Simulation summary

Calculations on Ag3Se4V (space group P-43m) with SevenNet-l3i5 (machine-learned potential) yield a bulk modulus of 17 GPa.

With DFT-PBEsol, we obtain for IrLa2Mg4Rh (space group Amm2) a bulk modulus of 63 GPa.

With DFT-PBEsol, we obtain for chalcopyrite AgInSe2 a bulk modulus of 54 GPa. Measurements on it find a bulk modulus of 42 GPa (chalcopyrite).

Calculations on HgSe2Tl2 (space group Pbam) with N12 yield a bulk modulus of 12 GPa.

Calculations on As3SnZn2 (space group Cc) with DFT-PBEsol yield a bulk modulus of 62 GPa.

With DFT-PBEsol, we obtain for ordered Hf0.875Ti0.125C (space group C2/m) a bulk modulus of 248 GPa.

Calculations on F4H2HfK2 (space group Amm2) with DFT-PBEsol yield a bulk modulus of 55 GPa.

Calculations on FeTi2 (space group I4/mmm) with MACE-MPA-0 (machine-learned potential) yield a bulk modulus of 147 GPa.

Calculations on Cd5SSe4 (space group I-4m2) with PET-MAD-S 1.6 (machine-learned potential) yield a bulk modulus of 50 GPa.

With DFT-PBEsol, we obtain for Pd8Rh (space group I4/mmm) a bulk modulus of 214 GPa.

Calculations on Pd3Pt2Y (space group R-3m) with DFT-PBEsol yield a bulk modulus of 185 GPa.

Calculations on Sb2Te3 (space group C2/m) with rev-vdW-DF2 yield a bulk modulus of 35 GPa. In experiments on Sb2Te3 (R-3m), the bulk modulus is 44.8 GPa (single crystal).